Formula; Symmetry; Theory; Result
Rh6Ge2Si; P-62m; r2SCAN meta-GGA; "mean Bader charge (Rh) -0.31 e; mean Bader charge (Ge) 0.44 e; mean Bader charge (Si) 0.97 e"
La3Pt4Au2; C2/m, No. 12; r2SCAN meta-GGA; "mean Bader charge (La) 1.69 e; mean Bader charge (Pt) -0.95 e; mean Bader charge (Au) -0.64 e"
NaAgTeSe3; P21/m, No. 11; r2SCAN+rVV10; "mean Bader charge (Na) 0.85 e; mean Bader charge (Ag) 0.31 e; mean Bader charge (Te) 0.92 e; mean Bader charge (Se) -0.69 e"
Pd4Cu2Zn; P1; r2SCAN meta-GGA; "mean Bader charge (Pd) -0.22 e; mean Bader charge (Cu) 0.18 e; mean Bader charge (Zn) 0.51 e"
MgPd8Cu2; C2/m, No. 12; r2SCAN meta-GGA; "mean Bader charge (Mg) 1.62 e; mean Bader charge (Pd) -0.27 e; mean Bader charge (Cu) 0.27 e"
PbAl12O19; P63/mmc, No. 194; r2SCAN meta-GGA; "mean Bader charge (Pb) 1.44 e; mean Bader charge (Al) 2.58 e; mean Bader charge (O) -1.71 e"
NiGa2VO6; C2/c; r2SCAN+U; "mean Bader charge (Ni) 1.35 e; mean Bader charge (Ga) 1.95 e; mean Bader charge (V) 2.26 e; mean Bader charge (O) -1.25 e"
EuAu2In4; Pnma, No. 62; r2SCAN meta-GGA; "mean Bader charge (Eu) 1.29 e; mean Bader charge (Au) -1.21 e; mean Bader charge (In) 0.28 e"
beta-Ta; P42/mnm; r2SCAN meta-GGA; mean Bader charge (Ta) 0.00 e
La4GeS3; I4/mmm, No. 139; r2SCAN+rVV10; "mean Bader charge (La) 1.59 e; mean Bader charge (Ge) -1.85 e; mean Bader charge (S) -1.51 e"
K2Na4Co2O5; P42/mnm, No. 136; r2SCAN+U; "mean Bader charge (K) 0.79 e; mean Bader charge (Na) 0.86 e; mean Bader charge (Co) 0.99 e; mean Bader charge (O) -1.40 e"
Y2Pt4Ga3Al; P-4m2, No. 115; r2SCAN meta-GGA; "mean Bader charge (Y) 1.85 e; mean Bader charge (Pt) -1.68 e; mean Bader charge (Ga) 0.39 e; mean Bader charge (Al) 1.89 e"
TaMnCo; Imma; r2SCAN meta-GGA; "mean Bader charge (Ta) 0.83 e; mean Bader charge (Mn) -0.13 e; mean Bader charge (Co) -0.71 e"
Hf2MnRh; Fm-3m; r2SCAN meta-GGA; "mean Bader charge (Hf) 1.43 e; mean Bader charge (Mn) -0.87 e; mean Bader charge (Rh) -1.99 e"
ScPd2Zn3; P6/mmm, No. 191; r2SCAN meta-GGA; "mean Bader charge (Sc) 1.64 e; mean Bader charge (Pd) -0.89 e; mean Bader charge (Zn) 0.05 e"
ZrZnIn; Amm2, No. 38; r2SCAN meta-GGA; "mean Bader charge (Zr) 1.11 e; mean Bader charge (Zn) -0.53 e; mean Bader charge (In) -0.58 e"